Simulation summary

When InGaTe3 (Cmc21) is calculated with HSE06+D3(BJ), the V/N is 30.3 Å^3/atom.
When CaCdAl8O14 (C2) (+0.75% uniaxial strain along [010]) is calculated with HISS, the calculated energy gap is 6.15 eV.
We ran DFT (LDA) on Mg2CdO3 (P-3m1) (-1.6% biaxial strain in the (10-10) plane) and found that its strain energy is 5.740 meV/atom and its average in-plane stress (tensile positive) is -5.684 GPa.
We ran PET-OMAD-S (machine-learned potential) on Rb2LuGaBr6 (R-3) (remark: doubtful: the cell is unstable against strain in DFT) and found that its c44 is 8.68 GPa, its polycrystalline Poisson's ratio ν (Hill average) is 0.329, its polycrystalline longitudinal sound velocity is 2.505 km s⁻¹, its polycrystalline shear wave velocity is 1.264 km s⁻¹ and its Θ_D (elastic) is 130.0 K.
When Cu3Au-type TiIr3 is calculated with DFT-r2SCAN, the polycrystalline Poisson's ratio ν (Hill average) is 0.261, the polycrystalline longitudinal sound velocity is 5.585 km s⁻¹, the polycrystalline shear wave velocity is 3.174 km s⁻¹ and the Θ_D (elastic) is 432.4 K.
When Mn2VO4 (C2/m) is calculated with DFT-HSE06 (remark: not the ground state), the formation enthalpy is -2.15 eV atom⁻¹.
We ran DFT-PBEsol on SrIn2Se4 (I422) (on the lattice of CaIn2Se4) (remark: without LO-TO splitting) and found that its highest optical phonon frequency at Γ is 246 cm⁻¹.
We ran DFT (LDA) on BaMgAl3 (F222) and found that its electronic density of states near the Fermi level (within about 0.4 eV) is 0.373 states/eV per atom.